First-principles data

* HBr-adsorbed a-HfO2 (7.5 HBr/nm², initially bare surface), 1.20 nm² cell: HSE06//r²SCAN+rVV10 (remark: a rebuilt layer, which a real surface needn't reach; one patch of a glass that a learned potential made) ΔV_vac relative to the unmodified surface, referenced to the bulk-like potential in the slab interior 1.18 eV
* initially bare GaN(10-10), after adsorbing 2.0 HF per nm², 0.99 nm² cell: HSE06//r²SCAN+rVV10 ΔV_vac relative to the unmodified surface, referenced to the bulk-like potential in the slab interior 0.84 eV
* AlN(10-10), with one NH2 on each top Al and one H on each top N, after adsorbing 2.2 HCl per nm², 0.93 nm² cell: RPBE//r²SCAN+rVV10 ΔV_vac relative to the unmodified surface, referenced to the bulk-like potential in the slab interior 1.22 eV
* initially bare Si0.5Ge0.5(100), with buckled dimers (p(2×2)), after adsorbing 4.9 Br per nm², 1.23 nm² cell: r²SCAN+rVV10 (remark: one random arrangement of the alloy; this method missed its lab check on level shifts) ΔV_vac relative to the unmodified surface, referenced to the bulk-like potential in the slab interior 0.67 eV
* hydroxylated α-Al2O3(0001), with 15.3 bridging OH per nm², after replacing 10.2 OH per nm² by F, 1.37 nm² cell: HSE06//r²SCAN+rVV10 ΔV_vac relative to the unmodified surface, referenced to the bulk-like potential in the slab interior 2.66 eV
* rearranged configuration of a-SiO2 with surface OH after HCl adsorption at 5.5 molecules/nm², 1.45 nm² cell: HSE06//r²SCAN+rVV10 (remark: a rebuilt layer, which a real surface needn't reach; one patch of a glass that a learned potential made) ΔV_vac relative to the unmodified surface, referenced to the bulk-like potential in the slab interior 1.06 eV
* hydroxylated m-ZrO2(-111) (4.5 bridging OH nm⁻²) after exchange of 1.5 OH nm⁻² for Br, 1.33 nm² cell: r²SCAN+rVV10 ΔV_vac relative to the unmodified surface, referenced to the bulk-like potential in the slab interior 0.73 eV
* initially bare rutile TiO2(110), after replacing 2.6 O per nm² by 2 Br each, 1.15 nm² cell: r²SCAN+rVV10 (remark: a rebuilt layer, which a real surface needn't reach; sensitive to the slab's thickness) ΔV_vac relative to the unmodified surface, referenced to the bulk-like potential in the slab interior 0.78 eV
* initially bare InP(110), after adsorbing 20.4 F per nm², 1.47 nm² cell: r²SCAN+rVV10 (remark: a rebuilt layer, which a real surface needn't reach; this method missed its lab check on level shifts) ΔV_vac relative to the unmodified surface, referenced to the bulk-like potential in the slab interior 0.24 eV
* Si(100)-(2×1), with one OH and one H on each dimer, and every OH on the same side of the row, after replacing 1.7 OH per nm² by Cl, 1.18 nm² cell: HSE06//r²SCAN+rVV10 (remark: r2SCAN+rVV10 missed its lab check on level shifts) ΔV_vac relative to the unmodified surface, referenced to the bulk-like potential in the slab interior 0.62 eV
* hydroxylated bixbyite In2O3(111) slab with 3.4 OH_br per nm² plus 2.3 adsorbed HF per nm², 1.78 nm² cell: HSE06//r²SCAN+rVV10 (remark: a rebuilt layer, which a real surface needn't reach) ΔV_vac relative to the unmodified surface, referenced to the bulk-like potential in the slab interior 1.21 eV
* reorganized amorphous Si3N4 surface with NH2 and NH terminations after displacement of 3.4 NH2 nm⁻² by Br, 1.16 nm² cell: r²SCAN+rVV10 (remark: a rebuilt layer, which a real surface needn't reach; one patch of a glass that a learned potential made) ΔV_vac relative to the unmodified surface, referenced to the bulk-like potential in the slab interior 1.19 eV
* germanium (100) surface, initially bare with p(2×2) buckled dimers, after adsorption of 4.7 × 10¹⁴ HCl molecules/cm², 1.28 nm² cell: RPBE//r²SCAN+rVV10 (remark: a rebuilt layer, which a real surface needn't reach; r2SCAN+rVV10 missed its lab check on level shifts) ΔV_vac relative to the unmodified surface, referenced to the bulk-like potential in the slab interior 1.06 eV
* pristine MgO(100) after adsorption of 0.7 HBr/nm², 1.41 nm² cell: rev-vdW-DF2//r²SCAN+rVV10 ΔV_vac relative to the unmodified surface, referenced to the bulk-like potential in the slab interior 0.95 eV
* 4H-SiC(0001), with one H on each top Si atom, after adsorbing 12.2 O per nm², 0.98 nm² cell: r²SCAN+rVV10 (remark: a rebuilt layer, which a real surface needn't reach; on the hexagonally stacked one of this polytype's two terraces; this method missed its lab check on level shifts) ΔV_vac relative to the unmodified surface, referenced to the bulk-like potential in the slab interior -2.28 eV
* initially bare wurtzite ZnO(10-10) with 3.0 × 10¹⁴ O cm⁻² each replaced by 2 Br, 1.34 nm² cell: HSE06//r²SCAN+rVV10 (remark: a rebuilt layer, which a real surface needn't reach) ΔV_vac relative to the unmodified surface, referenced to the bulk-like potential in the slab interior 0.72 eV